With SevenNet-l3i5 (machine-learned potential), we obtain for the (001) surface of tetragonal CuBa₂O₄ (I4/mmm) (19.1-Å-thick slab) a surface energy γ of 0.29 J m-2.
Calculations on rhombohedral Sn₂Pd₄YMg (R3̄m) with r²SCAN yield a heat of formation of -0.77 eV per atom.
Calculations on the (001) surface of Sc3PdGe3 (C2/m) (12.3 Å film) with HSE yield a work function φ of 3.59 eV.
With HSE, we obtain for Ga substituting for Si (9-fold site) in LaNi6Si4 (P-6m2) (1 in 12) an average DOS within approximately ±0.4 eV of the Fermi level of 0.410 states/eV per atom.
Calculations on 211 MAX phase vanadium aluminium carbide with r²SCAN yield a length of lattice vector a of 2.886 Å and a length of lattice vector c of 13.12 Å. When it is measured, a = 2.91, c = 13.1 Å (MAX phase, single crystal).
Calculations on the (100) surface of tetragonal Ga₃Ti₂ (P4/m) (15.5-Å-thick slab) with GGA-PBEsol yield an average DOS within approximately ±0.2 eV of the Fermi level of 0.609 states/eV per atom.
Calculations on the (110) surface of tetragonal AlAgCoTi (P4mm) (12.1-Å-thick slab) with GGA-PBEsol yield a surface energy γ of 1.61 J m-2.
Calculations on the (112̄0) surface of trigonal CrMoWC₃ (P3m1) (7.1-Å-thick slab) with HSEsol yield a work function φ of 4.45 eV.
Calculations on the (100) surface of tetragonal SnHgTl₂Te₄ (I4̄2m) (4.2-Å-thick slab) with mBEEF yield an ionization potential of 5.42 eV.
Calculations on a neutral Y vacancy (site 2 of 2) in CaY3Si8 (P-4m2) (48-atom cell) with r²SCAN yield an average DOS within approximately ±0.4 eV of the Fermi level of 0.334 states/eV per atom.
Calculations on Cs2LiSb (Cmcm) with r²SCAN yield an average volume per atom of 44.0 Å³/atom.
With PBEsol+DMFT, we obtain for triclinic Fe₂WMo₅S₈ (P1) a largest long-lived d-shell local moment in the paramagnetic state of 3.016 Bohr magnetons and a max. instantaneous d moment of 3.114 Bohr magnetons.
With DFT-LDA, we obtain for the (010) surface of AgTeI (C2/m) (6.3 Å film) (remark: doubtful: it includes the strain energy of another functional's geometry) a surface energy γ of 0.49 J m-2.
Calculations on a (101)-oriented film of Al₄Cr (~12 Å thick ({215} of the parent tetragonal lattice)) with GGA-PBEsol (remark: doubtful) yield a degree of spin polarisation around EF of -9.06 %.
Calculations on Au(Hg) in orthorhombic ordered Mg₀.₇₅Hg₀.₂₅Se (Pmn2₁) (substituted fraction x = 1/4) with GGA-PBEsol yield a substitutional energy of 1.66 eV.
With GGA-PBEsol, we obtain for a neutral Ar interstitial in Cs2NaVI6 (P-3m1) (30-atom cell) an average DOS within approximately ±0.4 eV of the Fermi level of 0.392 states/eV per atom, a degree of spin polarisation around EF of 98.76 %, a M_tot per cell of 6 Bohr magnetons and a maximum site-projected spin moment of 1.986 Bohr magnetons.